optB88-vdW//rev-vdW-DF2 gives the reaction Ru(CH2CHCHCH2)(PhEt)* + O* → Ru(CH2CHCHCH2)* + cyclo[C(CH2CH3)CH(O)CHCHCHCH]* on Ru(10-11) (PhEt: ethylbenzene) (remark: this method puts whole depositions too far uphill) a surface reaction energy ΔE, each adsorbate in its own cell of 0.85 eV. rev-vdW-DF2//r2SCAN+rVV10 predicts that the reaction MoF6 → MoF5* + F* at a full inhibitor layer of aniline (bound by aniline → C6H6N* + ½ H2; 4.5 per nm²), less one molecule per cell, on TiN (100), bare (supercell area of 1.78 nm²) (remark: not checked against measurements) has a ΔE$_{rxn}$ (separated reactants → adsorbed products) of -4.85 eV. rev-vdW-DF2//r2SCAN+rVV10 gives the reaction MoCl5 → MoCl4* + Cl* at a full inhibitor layer of thiophene (bound by thiophene → C4H4S*; 2.6 per nm²), less one molecule per cell, on Mo(110) (clean surface) (supercell area of 1.54 nm²) (remark: not checked against measurements) a ΔE$_{rxn}$ (separated reactants → adsorbed products) of -6.61 eV. HSE06-D3(BJ)//r2SCAN+rVV10 predicts that the reaction O-H* + BCl3 → O-BCl2* + HCl (first ligand exchange) on silanol-terminated SiO$_{2}$(101) in the α-cristobalite structure, α$_{OH}$ = 4.9 OH/nm² (single silanols only) (surface supercell of 1.63 nm²) (remark: not checked against measurements; other bonds change too) has a reaction energy from separated reactants to separated products of -0.68 eV, a reaction energy from separated reactants to adsorbed products, before desorption of -1.11 eV and a product desorption energy of 0.44 eV. RPBE//rev-vdW-DF2 gives the surface reaction CpAl(CH3CH(CH2)CH3)2(ads) → CpAl(CH3CH(CH2)CH3)(ads) + CH3CH(CH2)CH3(ads) on Al/Ni-terminated NiAl(110) (remark: this method puts whole depositions too far uphill) a surface reaction energy ΔE, each adsorbate in its own cell of -0.36 eV. rev-vdW-DF2//r2SCAN+rVV10 predicts that the etch step (*N)3Si(NH2) + H2O(g) → (*N)3Si(OH) + NH3(g) (H2O replacing NH2) on non-crystalline Si$_{3}$N$_{4}$ with surface concentrations [NH$_{2}$] = 4.3 nm⁻² and [NH] = 4.3 nm⁻² (scission of the 1.73 Å bond at the Si with starting Si-N bonds of 1.73, 1.73, 1.79 and 1.79 Å, in-plane cell area 1.16 nm²) (remark: not checked against measurements; its edge-sharing tetrahedra may be unusually reactive; one patch of a glass that a learned potential made; one site of one small amorphous model; the surface is metastable, as it has a lower form) has a reaction energy from separated reactants to separated products of -0.53 eV, a reaction energy from separated reactants to adsorbed products of -0.83 eV and a desorption energy of the gas-phase product of 0.31 eV. r2SCAN+rVV10 gives the etch step (*Ge)GeCl3 → *GeCl + GeCl2(g) (GeCl2 leaving; once the site has reacted with 2 Cl2) on Si$_{0.5}$Ge$_{0.5}$(100)-(2×1), with one Cl on each dimer atom (initial bond lengths of one Ge at the site: Ge–Cl 2.17, 2.17 and 2.18 Å, Ge–Ge 2.57 Å, 1.22 nm² surface cell) (remark: this method missed its lab check on desorption; includes the strain of a crowded layer; one random arrangement of the alloy) a reaction energy including product desorption of 0.28 eV and an E$_{des}$ of the gaseous product of 0.48 eV. r2SCAN+rVV10//rev-vdW-DF2 gives the reaction Ta((CH3)3CN)(NH3)* → Ta((CH3)3CNH)(NH2)* on N-terminated ε-TaN(10-11) (remark: this method puts whole depositions too far uphill) a surface reaction energy ΔE, each adsorbate in its own cell of -0.57 eV. optB88-vdW//rev-vdW-DF2 predicts that the reaction CO* → C* + O* on Rh(111) precovered with 4.0 CHC per nm² (A = 1.01 nm²) (remark: not checked against measurements; the surface itself rearranges; the layer rearranges into a lower form than its reference) has a surface reaction energy ΔE, each adsorbate in its own cell of 1.73 eV. r2SCAN+rVV10//rev-vdW-DF2 predicts that the reaction cyclo[CCCH2CH2CCCH2CH]* → CCH2CH2CCCH2CHC* on Ir(111) (remark: not checked against measurements) has a surface reaction energy ΔE, each adsorbate in its own cell of -0.93 eV. r2SCAN+rVV10//rev-vdW-DF2 gives the reaction RhCl(PF3)2* + Si* → Rh(PF3)2* + SiCl* on Si-terminated MnP-type RhSi(011) (axes b < a < c) (remark: this method puts whole depositions too far uphill) a surface reaction energy ΔE, each adsorbate in its own cell of -0.24 eV. rev-vdW-DF2//r2SCAN+rVV10 gives the reaction [C2H5O]* + Hf(NMe2)4 → NMe2* + [C2H5O]Hf(NMe2)3 (Hf(NMe2)4 = tetrakis(dimethylamido)hafnium) at a full inhibitor layer of ethanol (bound by EtOH + OH* → C2H5O* + H2O; 5.6 per nm²) on Cu2O(100) with 5.6 bridging OH per nm² (a model of copper's native oxide) (1.43 nm² cell) (remark: not checked against measurements) a reaction energy from the separated reactants to the separated products of 0.41 eV. rev-vdW-DF2 predicts that the reaction TiF4* + SiCl3* → TiF3* + SiCl3F* on Si-terminated C49-TiSi2(021) (axes a < c < b) (remark: this method puts whole depositions too far uphill; the surface itself rearranges) has a surface reaction energy ΔE, each adsorbate in its own cell of -0.35 eV. optB88-vdW//rev-vdW-DF2 gives the step Cu(CH$_{3}$C(O)CHC(CH$_{2}$)O)* → Cu* + CH$_{3}$C(O)CHC(CH$_{2}$)O* on the Al-terminated θ-CuAl$_{2}$(001) surface (remark: this method puts whole depositions too far uphill; the surface itself rearranges) a surface reaction energy ΔE, each adsorbate in its own cell of -0.84 eV. optB88-vdW//rev-vdW-DF2 gives the reaction C6H6* → CHCHCHCHCHCH* on Cu(111) (remark: not checked against measurements) a surface reaction energy ΔE, each adsorbate in its own cell of 2.20 eV. RPBE//rev-vdW-DF2 gives the reaction CH3NCH* → CH3N* + CH* on Mo/Si-terminated tetragonal MoSi2(110) (remark: not checked against measurements) a surface reaction energy ΔE, each adsorbate in its own cell of -0.91 eV.